{"compound": "β-Ga2O3", "space_group": "C2/m", "method": "PBE+D3(BJ)", "remark": "doubtful: it includes the strain energy of another functional's geometry", "formation energy [eV atom⁻¹]": -1.89, "observed": "formation enthalpy -1080 kJ/mol (298 K)"}
{"compound": "Mo4S7Se", "space_group": "Cm", "method": "MACE-MPA-0+D3(BJ) (machine-learned potential)", "formation energy [eV atom⁻¹]": -0.95}
{"compound": "Bi2TeSe", "space_group": "P3m1", "method": "r2SCAN+D4", "remark": "doubtful: it includes the strain energy of another functional's geometry", "formation energy [eV atom⁻¹]": -0.29}
{"compound": "In3GaTe4", "space_group": "I-42m", "method": "LDA", "remark": "doubtful: it includes the strain energy of another functional's geometry", "formation energy [eV atom⁻¹]": -0.24}
{"compound": "double perovskite Sr2ZnMoO6", "space_group": "I4/m", "method": "r2SCAN+D3(BJ)", "formation energy [eV atom⁻¹]": -2.63}
{"compound": "La4Mn3FeSi4", "space_group": "I-42m", "method": "PW91", "remark": "doubtful: it includes the strain energy of another functional's geometry", "formation energy [eV atom⁻¹]": -0.46}
{"compound": "InGa3AlN5", "space_group": "P1", "system": "P1 order with 60% unlike pairs", "method": "LDA", "remark": "doubtful: it includes the strain energy of another functional's geometry", "formation energy [eV atom⁻¹]": -0.96}
{"compound": "MoSiC2", "space_group": "P3m1", "method": "LDA", "formation energy [eV atom⁻¹]": 0.18}
{"compound": "AlCu", "space_group": "P63/mmc", "method": "PBE", "formation energy [eV atom⁻¹]": -0.03, "observed": "AlCu (C2/m): formation enthalpy -9.5 kcal/mol (298 K)"}
{"compound": "FeB-type MnB", "space_group": "Pnma", "system": "spins ferromagnetic", "method": "PBE", "formation energy [eV atom⁻¹]": -0.51, "observed": "MnB (orthorhombic, Pnma): formation enthalpy -75.3 kJ/mol (298.15 K)"}
{"compound": "PbAl2HfO6", "space_group": "Imm2", "method": "PBEsol", "remark": "doubtful: it includes the strain energy of another functional's geometry", "formation energy [eV atom⁻¹]": -2.74}
{"compound": "Mg3Na2P2S", "space_group": "P4/mmm", "method": "r2SCAN+D4", "remark": "doubtful: it includes the strain energy of another functional's geometry", "formation energy [eV atom⁻¹]": -0.72}
{"compound": "Al3Co", "space_group": "Imm2", "method": "PBEsol", "formation energy [eV atom⁻¹]": -0.24, "observed": "Al3Co (phase not stated): formation enthalpy -36.4 kcal/mol (298 K)"}
{"compound": "SrPbF4", "space_group": "P4/nmm", "method": "vdW-DF-C09", "formation energy [eV atom⁻¹]": -3.26}
{"compound": "PtAg4", "space_group": "Im-3m", "method": "r²SCAN", "formation energy [eV atom⁻¹]": 0.40}
{"compound": "CuAu-type CuInSe2", "method": "LDA", "formation energy [eV atom⁻¹]": -0.35, "observed": "CuInSe2 (I-42d): formation enthalpy -200 kJ/mol"}
{"compound": "NbTaCr2N2", "space_group": "P4mm", "method": "PET-OMat-S (machine-learned potential)", "formation energy [eV atom⁻¹]": -0.73}
{"compound": "YTaCu2Si4", "space_group": "P4mm", "method": "MACE-MPA-0 (machine-learned potential)", "formation energy [eV atom⁻¹]": -0.35}
{"compound": "ZrTi2Mo3N6", "space_group": "P3m1", "method": "PBE", "formation energy [eV atom⁻¹]": -0.89}
{"compound": "Sr4V2CO9", "space_group": "Imm2", "method": "PBE+U", "formation energy [eV atom⁻¹]": -2.73}
{"compound": "Ga4As3Bi", "space_group": "Pmm2", "method": "PET-OMat-S (machine-learned potential)", "formation energy [eV atom⁻¹]": -0.20}
{"compound": "TaHfWC3", "space_group": "I4mm", "method": "PET-OMat-S (machine-learned potential)", "formation energy [eV atom⁻¹]": -0.47}
{"compound": "Ga2PAs", "space_group": "P3m1", "system": "P3m1 order with 17% unlike pairs", "method": "r²SCAN", "formation energy [eV atom⁻¹]": -0.48}
{"compound": "Cr2WAlN4", "space_group": "P3m1", "method": "MACE-MPA-0 (machine-learned potential)", "formation energy [eV atom⁻¹]": -0.55}